Computed values

With PBE, we obtain for AlIn3As4 [P-43m] (remark: doubtful: the gap is so narrow that the bands may be crossed or inverted) a theoretical E_g of 0.06 eV.